Simulation summary

- ZnTiO3 in P-1: DFT (PBEsol) volume per atom 14 Å^3/atom
- GaNiO₃ in P6₃/mmc, hexagonal, ε_biax = -0.5% in the (112̄0) plane: PBEsol+DMFT maximum long-time d-shell magnetic moment in the paramagnetic phase 0.872 μ_B, largest equal-time local magnetic moment of any d shell 1.455 μ_B, quasiparticle mass renormalization 2.611
- Mn₂TaS₆ in C2/m, monoclinic: r2SCAN+rVV10 E_f -1.0 eV/atom
- orpiment (As₂S₃) in P2₁/c, monoclinic: r2SCAN+D3(BJ) (remark: without LO-TO splitting) highest-frequency Γ mode without LO–TO splitting 401 cm⁻¹
- AuCrSc₂C in P4/mmm, tetragonal, under 4 GPa: HSE12s lowest q = 0 optical phonon frequency ν_opt (minus sign if imaginary) 86.98 cm⁻¹
- Zr4CoPd in P4/mmm: hybrid DFT (HSE06) (remark: doubtful) E_f -0.4 eV/atom
- MgTe in R3m, rhombohedral, under 1 GPa: DFT (r2SCAN) (remark: without LO-TO splitting) highest-frequency Γ mode without LO–TO splitting 280 cm⁻¹
- Pt₈VNb in Cmmm, orthorhombic: SCAN+rVV10 E_f -0.4 eV/atom
- HgK₂Se in Fm3̄m, cubic: vdW-DF2 bulk modulus 21 GPa
- CaLaRuNi in Amm2: hybrid DFT (HSE06) computed band gap 0.0 eV
- GaCo₂Ge in Fm3̄m, cubic, (001) biaxial strain, ε_∥ = +4.5%, ε_⊥ = 0: DFT (r2SCAN) magnetic moment per atom 0.4 μB per atom
- CuAg₂Mo₂ in I4mm, tetragonal, under 8 GPa: v2-sregTM computed band gap 0.0 eV
- RbNa2Sc3Se6 in Cm: TASK (remark: doubtful) directionally averaged hole effective mass (harmonic mean) 0.520 m_0
- KGaSi in P-6m2: DFT (PBEsol) (remark: doubtful: two programs disagree under PBEsol) Tr(κ_L)/3 at 300 K 7.450 W/mK, in-plane (⊥ c) lattice thermal conductivity at 300 K 10.10 W/mK, c-axis lattice thermal conductivity at 300 K 2.161 W/mK, lattice thermal conductivity (κ_xx + κ_yy + κ_zz)/3 at 300 K with one isotope per element 7.838 W/mK
- ordered In₀.₄Ga₀.₄Al₀.₂As in Imm2, orthorhombic: DFT (r2SCAN) electron band mass 0.05 m_0
- Co₉TiTa₂ in P3̄m1, trigonal: EAM (force field) (remark: without LO-TO splitting) highest-frequency Γ mode without LO–TO splitting 341 cm⁻¹
- In₄NSb₂As in Pmm2, orthorhombic: vdW-DF-cx E_f 0.0 eV/atom
- CoZr₂Ge in P2₁/m, monoclinic: r2SCAN+rVV10 E_f -0.6 eV/atom
- TaNbRu3Co3 in P4mm: DFT (r2SCAN) volume per atom 13 Å^3/atom
- Mg2ZnSi in Amm2: DFT (PBEsol) volume per atom 19 Å^3/atom
- Lu₃C₂ in P3̄m1, trigonal: DFT-LDA density of states within about 0.2 eV of the Fermi energy 0.561 states/eV per atom
- ordered CsNaS₀.₅Te₀.₅ in P4mm, tetragonal: DFT (r2SCAN) E_f -1.2 eV/atom
- Ga5P2AsSb2 in R3m: r2SCAN+D4 (remark: doubtful: it includes the strain energy of another functional's geometry) E_f -0.3 eV/atom
- AlFe₂Si in P4/mmm, tetragonal, ε_biax = -1.2% in the (100) plane: MS-B86bl density of states within about 0.2 eV of the Fermi energy 0.796 states/eV per atom, average v_F 2.843 10⁵ m/s, strain energy 3.773 meV atom⁻¹, average of the two in-plane principal stresses (tension taken as positive) -5.176 GPa
- PbRhIrTi in I4̄m2, tetragonal: PET-OMat-S (machine-learned potential) bulk modulus 174 GPa
- ordered CdS₀.₇₅Se₀.₁₂₅Te₀.₁₂₅ in R3m, rhombohedral, uniaxial strain ∥ [0001]: -1%: r2SCAN50 computed minimum direct band gap 2.866 eV, strain energy 0.590 meV atom⁻¹, uniaxial stress σ (positive in tension) -0.719 GPa
- HgZnSTe in I212121: DFT-LDA bulk modulus 61 GPa
- PdMg₂O₄ in Cmmm, orthorhombic: DFT (r2SCAN) (remark: without LO-TO splitting) highest-frequency Γ mode without LO–TO splitting 608 cm⁻¹
- ZnCd₂PbSe₄ in Pm, monoclinic: SCAN computed band gap 0.9 eV
- zinc-blende BiIn: PBEsol+D3(BJ) (remark: doubtful) structural energy difference relative to the P4/nmm form 155.3 meV atom⁻¹
- Li₂SiSe₃ in Cc, monoclinic: DFT (r2SCAN) total (electronic + ionic) dielectric constant 7
- MgRuNi2C in P4/mmm: AM05 density of states within about 0.2 eV of the Fermi energy 0.291 states/eV per atom